Task: estimate the B3LYP-D4/C-PCM result for Si(OH)3–CH3 + OH⁻(aq) (Si–C cleavage, low-k SiCOH cluster model) (2 additional explicit water molecules, 1 M etchant, associative mechanism) (remark: this method missed its lab check; B3LYP-D4 and ωB97M-V disagree, so the saddle may be misplaced).
Answer: free energy rise between the two structures that determine the ωB97M-V barrier (25 °C) 152.6 kJ mol⁻¹

Q: What does TASK on r²SCAN+rVV10 geometries give for Br-doped 2H-MoSe2 (P63/mmc) with 1% of Se sites substituted (3.2×10²⁰ cm⁻³) (bulk layered host at its undoped r2SCAN+rVV10 lattice constants, regularly spaced neutral dopants, without spin-orbit effects) (remark: not checked against measurements; its carriers are neither clearly free nor bound)?
A: The calculated mean energy of the majority-spin in-gap impurity band above the valence band maximum is 1.15 eV, the calculated bottom of the majority-spin impurity band in the band gap, measured from the valence band maximum is 1.08 eV, the calculated upper edge of the majority-spin impurity band in the gap, measured from the valence band maximum is 1.20 eV, the in-gap impurity band filling (majority spin) is 48 %, the percentage bromine character of the dopant-induced in-gap band in the majority spin channel is 6 % and the weight of the majority-spin in-gap impurity band on the neighbors of Br is 54 %.

Task: estimate the r²SCAN result for a Ga atom (bonded to 4 O; 3.56 Å from the defect) at an O vacancy holding two H (charge +2; as one H on metal and a hydroxyl; the missing O was bonded to 3 Ga; nearest metals Ga at 1.8 Å, Ga at 1.9 Å, Ga at 2.3 Å, Ga at 3.0 Å and Ga at 3.7 Å) in amorphous Ga2O3 (remark: not checked against measurements; a learned potential made the glass; without the cell's charged background, about 0.2 eV higher per unit of positive charge; with the core hole its sign may differ).
Answer: initial-state Ga 1s core-level binding energy shift relative to the Ga average in the defect-free film -0.06 eV and initial-state Ga 1s core-level binding energy shift relative to the same atom in the defect-free structure 0.08 eV

Q: What does r²SCAN+rVV10 give for a lone Co adatom on two epitaxial Pd monolayers strained to the in-plane lattice of the underlying Ru(0001) (remark: the added element's arrangement is assumed)?
A: The nearest-neighbour distance to Pd at the saddle point for the most facile hop is 2.35 Å, the height above the topmost atom of the clean surface at the saddle point of the lowest-barrier hop is 1.81 Å, the Bader charge at the transition state of the lowest-barrier hop is 0.53 e and the absolute value of the Hirshfeld-projected spin moment on the adatom, easiest-hop TS is 2.55 Bohr magnetons.

Q: What does HSE06-D3(BJ)//r²SCAN+rVV10 give for the reaction Si-H* + MnCp2 → Si-Mn(C5H5)* + CpH (ligand exchange on a hydrogen-ended surface) on Si(100)-(2×1), with one H on each dimer atom (1.18 nm² cell) (remark: not checked against measurements; a higher saddle may lie on the way; a spin crossing wasn't calculated; its electronic state is in doubt; the path was followed in a higher electronic state; the saddle covers only a later part of the step)?
A: The activation barrier from the adsorbed state is 1.50 eV, the transition-state energy relative to the separated reactants is 1.12 eV and the max(E_j − E_i) over all states i and later states j of the reaction path, including the desorbed state is 1.50 eV.

Q: What does PBEsol on r²SCAN geometries give for a Sb-on-Zr substitution in ZrB2 [P6/mmm] (chemical potentials bounded by the elemental phases or spontaneous vacancy formation, competing compounds not considered) (remark: not checked against measurements; may not be converged with the cell's size)?
A: The solution energy of Sb under Zr-rich conditions, relative to bulk Sb is 7.37 eV and the solution energy of Sb under B-rich conditions, relative to bulk Sb is 4.12 eV.

Task: estimate the optB88-vdW//rev-vdW-DF2 result for AlH(CH3) adsorbed on Al-terminated RuAl(100) precovered with 3.1 (Cp) per nm² (1.61 nm² cell) (remark: the same calculation in rev-vdW-DF2 missed its lab check on clean surfaces).
Answer: energy of formation from Al(s) and CH4(g) 0.09 eV

Q: What does rev-vdW-DF2 give for RhCp(CO)2 adsorbed on Rh(211) precovered with 1.7 (Cp) per nm² (simulation cell of 1.78 nm² in the surface plane) (remark: this method missed its lab check on clean surfaces; the layer rearranges into a higher form than its reference, and a lower one may exist; an adsorbate's ring lies on the surface, and has nearly left its metal; the search may have missed a lower arrangement of the layer)?
A: The adsorption energy (negative values indicate binding) is -4.17 eV.

Q: What does r²SCAN molecular dynamics give for one impact of a neutral 50 eV Ar atom on α-quartz SiO2(0001) with 9.7 geminal silanols per nm², after adding 5.6 HF per nm² (normal incidence, aimed 0.1 Å from the highest Si atom, on a line passing 0.63 Å from O 3.1 Å above the top and 0.63 Å from H 2.6 Å above the top, slab at 0 K) (remark: the total energy wasn't well conserved; one trajectory, not a mean)?
A: The kinetic energy of the remaining atoms at the end of the simulation (246 fs) is 14.52 eV, the change in potential energy ΔU at the end of the trajectory, t = 246 fs is 18.03 eV and the energy dissipated by the damping representing the surrounding solid by the end of the 246 fs run is 10.44 eV.

Task: estimate the HSE06 on r²SCAN+rVV10 geometries result for rock salt AlN with B on 8.33% of the cation sites and Y on 8.33% of the cation sites (stress-free, one quasi-random Al40B4Y4N48 cell) (remark: not checked against measurements).
Answer: valence band top measured from that of the wurtzite phase, using anion alignment 0.48 eV and LUMO level relative to the wurtzite phase's LUMO, aligned at the anions -0.14 eV

Task: estimate the HISS result for a Hf-on-In substitution complexed with a Ga vacancy in InGaZnO4 [P2/m] (with an ordered cation distribution, In sublattice site surrounded by 6 O at 2.19 Å on average, net spin moment 1 μB when the charge is -1 and 0 μB when it is -2) (remark: such values missed their lab check).
Answer: Franck–Condon energy E_FC in final charge state -1, from the ground-state geometry of initial charge state -2 1.30 eV, S (q = -1, from the q = -2 geometry) 50, effective phonon energy ħΩ in charge state -1, along the -1/-2 configuration coordinate 22 meV, Franck–Condon energy E_FC in final charge state -2, from the ground-state geometry of initial charge state -1 1.49 eV, S (q = -2, from the q = -1 geometry) 44 and effective phonon energy ħΩ in charge state -2, along the -1/-2 configuration coordinate 30 meV

Task: estimate the r²SCAN ΔSCF on r²SCAN+rVV10 geometries result for a C atom (bonded to 3 H and N; C-N 1.49 Å; one of 2 alike) of intact adsorbed Hf(NMe2)4 on AlN(0001) with 3/4 ML of F (1 ML = one per top-layer Al atom) (adsorbate coverage of 1.00 per nm²) (remark: its lab check passed, but had no case like this; the slab has an unscreened polarization field; partly dissociated, with a bond stretched by over 18%; the slab's own field lowers the top's lines by roughly 0.55 eV against the substrate's; a bond of the surface opens).
Answer: C 1s binding energy (referenced to the vacuum level of the adsorbate-free surface, calibrated to one measured line) 291.42 eV

Q: What does HSE give for Zr on La's site next to a vacancy of O in hexagonal La2O3 [P-3m1] (in its lowest form at each charge) (remark: not checked against measurements)?
A: The charge-state transition level (3+/2+) referenced to the VBM is 3.99 eV.

Task: estimate the HSE06 on r²SCAN geometries result for an In atom (bonded to 4 O at 2.03 to 2.11 Å) in a-In2O3 (undefected host, quenched structure no. 7) (remark: such values missed their lab check, which had only other elements; a learned potential made the glass).
Answer: ¹¹⁵In C_Q -297 MHz

Q: What does r²SCAN give for an O atom (bonded to 4 In; 3.23 Å from the defect) at interstitial H (charge -1; as a hydroxyl; nearest metals Zn at 2.4 Å, In at 2.6 Å, In at 2.7 Å, Zn at 2.8 Å and In at 2.9 Å) in amorphous oxide of In and Zn in the atomic ratio 2:1 (remark: such values missed their lab check; a learned potential made the glass; it may ionize in a larger cell; metals trap two of the electrons, and in HSE06 such forms are almost never as stable as charge +1; includes a lasting rearrangement of the glass)?
A: The ¹⁷O quadrupolar coupling constant C_Q is -2.64 MHz and the asymmetry parameter of the nuclear quadrupole interaction is 0.87.

Q: What does G0W0@ωB97X-D3(BJ)//ωB97X-D3(BJ) give for gaseous SnHF (name: fluorohydridotin)?
A: The ionisation energy of occupied level 1, counted from the highest, degenerate levels grouped is 9.6 eV.

Task: estimate the r²SCAN+rVV10 result for a magnesium adatom on aluminum (100) (remark: this method missed its lab check on barriers).
Answer: lowest-barrier direction's hop activation energy 0.452 eV and activation energy for adatom exchange with a surface atom 0.369 eV

Q: What does LAK on r²SCAN geometries give for an O atom (bonded to 3 Ga; 2.27 Å from the defect) at an O vacancy with one H 2.9 Å away (charge -1; as H on metal; the missing O was bonded to 4 Ga; the metals nearest to the vacant site are Ga at 1.4 Å, Ga at 1.5 Å, Ga at 2.4 Å, Ga at 3.5 Å and Ga at 3.8 Å) in amorphous oxide of In and Ga in the atomic ratio 1:5 (remark: such values missed their lab check; a learned potential made the glass; metals trap two of the electrons, and in HSE06 such forms are almost never as stable as charge +1)?
A: The ¹⁷O quadrupolar coupling constant C_Q is 5.09 MHz.

Task: estimate the HSE result for a F-on-O substitution complexed with a Hf vacancy in zircon-type HfSiO4 (charge 0, spin 1/2, about C1 symmetry, nucleus: O with 1 Si at 1.69 Å and 1 Hf at 2.39 Å, with the most spin) (remark: this charge is never the stable one).
Answer: principal component of A(¹⁷O) with the smallest absolute value 89.9 MHz, principal component of A(¹⁷O) with the second-largest magnitude 93.2 MHz, largest-magnitude principal value of the ¹⁷O hyperfine tensor -303 MHz and core correction A_1c to the ¹⁷O Fermi-contact hyperfine coupling 111 MHz

Task: estimate the DD-r²SCAN result for a Sc-on-Hf substitution complexed with a Sr-on-Hf substitution in ordered Hf0.5Zr0.5O2 [Pc] (ordered phase of the alloy, minimum-energy defect configuration at each q) (remark: the pair may not be bound; not checked against measurements).
Answer: charge-state -3 relaxation volume, Fermi level pinned to the valence band edge 16.7 Å^3, relaxation volume ΔV_rel of the -3 charge state, Fermi energy at the conduction band edge 10.2 Å^3, gradient of formation energy against tensile biaxial strain, (001) plane, charge -3, p-type limit (E_F at VBM) -280 meV/% and dE^f/dε under [100] uniaxial tension, charge state -3, E_F = E_V -11 meV/%

Task: estimate the r²SCAN result for a (110)-oriented surface of BaZrO3 [Pm-3m] (cubic perovskite structure, 17.8 Å slab, relaxed in the 1×1 cell, a cut that shares one atomic plane's atoms between the two sides, with O outermost on both sides, for the O atom 2.35 Å below the outermost atom).
Answer: outward displacement from the ideal bulk position 0.16 Å, in-plane displacement from the bulk position 0.20 Å, net Bader charge -1.41 e and minimum O-Zr distance 2.068 Å

Task: estimate the TASK result for a Ge dangling bond (backed by two Ge and one Si) with added OH near the interface of SiO2 on relaxed Si0.25Ge0.75(001) (d_int = 0.5 Å (in Si0.25Ge0.75, from interface #2)) (remark: one site in one model; one charge is only metastable; a lower structure may be missing; the passivant doesn't stay bonded at the defect; the defect moves or rebonds away from this site; its rebonding leaves an atom further out short of a bond; its depth differs with its charge; the same calculation in HSE06 missed its lab check).
Answer: thermodynamic charge transition level ε(0/-1) referenced to the Si0.25Ge0.75 valence band maximum 1.43 eV

Task: estimate the HSE06 + one-dimensional multiphonon theory result for an interstitial H atom in cuprite (Cu2O) (spin magnetic moments of 1 and 0 μB in charge states 0 and -1, respectively, metastable in charge state -1) (remark: such values missed their lab check badly, and real capture can be far faster).
Answer: electron capture cross-section σ_n at 300 K via direct multiphonon emission, defect charge q = 0 before capture 1.1e-16 cm², electron capture cross-section σ_n at 150 K via direct multiphonon emission, defect charge q = 0 before capture 8.4e-17 cm², electron capture cross-section σ_n at 450 K via direct multiphonon emission, defect charge q = 0 before capture 1.5e-16 cm², direct multiphonon electron capture coefficient at 300 K for the defect in charge state 0 1.4e-09 cm³/s and local Arrhenius activation energy of the electron-capture cross-section σ_n at about 300 K, trap charge 0 before capture 0.02 eV

Task: estimate the binary-encounter-Bethe (BEB) theory on G0W0 levels//ωB97X-D3(BJ) result for gaseous GeH(OH)2 (name: hydridodihydroxogermanium) (remark: not checked against measurements).
Answer: total electron-impact ionization cross section Q_ion(70 eV) 7.75 Å², total electron-impact ionization cross section Q_ion(100 eV) 7.66 Å², total electron-impact ionization cross section Q_ion(200 eV) 6.25 Å², total electron-impact ionization cross section Q_ion(500 eV) 3.75 Å² and total electron-impact ionization cross section Q_ion(1000 eV) 2.29 Å²

Task: estimate the transition-state theory on r²SCAN+rVV10 result for a single Pd adatom at a close-packed step of Au(100) (remark: this method missed its lab check on barriers).
Answer: hopping rate per path along the step edge, at its foot, at 25 °C 7800 s⁻¹, hopping rate per path along the step edge, at its foot, at 100 °C 430000 s⁻¹, hopping rate per path along the step edge, at its foot, at 250 °C 4.2e+07 s⁻¹ and hopping rate per path along the step edge, at its foot, at 400 °C 5.4e+08 s⁻¹

Q: What does r²SCAN on HSE06 geometries give for a N-on-O substitution complexed with an Al vacancy in theta-Al2O3 (charge -2, spin 1, on the Al site with 4 O at a mean 1.77 Å and the O site with 3 Al at a mean 1.83 Å, about Cs symmetry, nucleus: Al with 5 O at 1.84 to 2.09 Å and 1 N at 1.93 Å, 1.93 Å from the atom with the most spin, mean of 2 alike)?
A: The ²⁷Al nuclear quadrupole coupling constant (NQCC) is -4.25 MHz and the Voronoi atomic spin population ρ is 0.004 electrons.

Task: estimate the r²SCAN result for an O atom (bonded to 2 In and 1 Ga at 1.81 to 2.24 Å) in amorphous In-Ga-Zn-O (In:Ga:Zn = 5:1:3) (undefected host, quenched structure no. 5) (remark: such values missed their lab check; a learned potential made the glass; the sign means little, as η is near 1).
Answer: ¹⁷O quadrupolar coupling constant C_Q -2.70 MHz and asymmetry parameter of the nuclear quadrupole interaction 0.94

Task: estimate the r²SCAN+rVV10//rev-vdW-DF2 result for the elementary step HCl* → Cl* + H* on the Al-terminated Al3Ta(110) surface bearing 8.6 pre-adsorbed Cl per nm² (simulation cell of 1.4 nm² in the surface plane) (remark: the same calculation in rev-vdW-DF2 missed its lab check on clean surfaces' barriers; the surface itself rearranges; the layer has a lower arrangement that the search missed; may include a further rebuilding of the surface).
Answer: forward barrier E_a,fwd, referenced to the adsorbed reactant 0.77 eV

Q: What does ωB97X-D3(BJ) give for the transition state of the gas-phase reaction Hf(CH3)2Cp2 + Si(OH)3(Si(OH)3) → Hf(Si(OH)3)(CH3)Cp2 + Si(OH)3(CH3) (singlet path, step 2 of 2; second reactant: a molecular model of an oxygen vacancy, which is an Si-Si bond; surface modeled: silica) (remark: another of the model's groups binds in the highest saddle, which may lie too low)?
A: The modulus of the imaginary frequency ω‡ is 74 cm-1, the length of the extra hafnium-silicon bond connecting the two reaction partners is 3.42 Å, the Mayer bond order of the additional Hf–Si bond between the two reactants is 0.16, the length of the extra hafnium-oxygen bond connecting the two reaction partners is 2.16 Å, the Mayer bond order of the additional Hf–O bond between the two reactants is 0.49 and the net Hirshfeld charge on the first reactant moiety is 0.22 e.

Task: estimate the HSE06//r²SCAN+rVV10 result for initially bare 4H-SiC(11-20), after adsorbing 11.2 H per nm² (1.07 nm² cell) (remark: r2SCAN+rVV10 missed its lab check on level shifts).
Answer: modification-induced vacuum level shift, measured against the potential deep inside the slab -0.78 eV

Task: estimate the r²SCAN+rVV10//rev-vdW-DF2 result for SiHCl2(ads) on Mo3Si(110) (Si-term., 3.0 CO/nm² preadsorbed) (simulation cell of 1.35 nm² in the surface plane) (remark: the same calculation in rev-vdW-DF2 missed its lab check on clean surfaces).
Answer: formation energy relative to HCl(g), SiH4(g) and H2(g) -2.87 eV and adsorption energy relative to that on the clean surface (positive = destabilized) 0.03 eV

Task: estimate the HSE06 on r²SCAN+rVV10 geometries result for tetragonal (P42/nmc) HfO2:Sc with Sc at a cation-site fraction of 6.25% and compensating V_O at an O-site fraction of 1.56% (epitaxially strained to the (111) plane of the polar phase at +1% biaxial strain, in its own lowest-energy orientation, single Hf30Sc2O63 SQS) (remark: not checked against measurements; the tetragonal cell is distorted, and is tetragonal only on average).
Answer: highest occupied electronic level measured from that of the polar Pca2_1 film, with energies lined up at the anions -0.14 eV and conduction band edge relative to that of the polar Pca21 film, with levels aligned at the anions 0.82 eV